| Compound | Symmetry | Functional | Hole eff. mass (directional harmonic avg.) [m0] |
|---|---|---|---|
| GaAl3Sb4 | P-43m | PBEsol | 0.133 |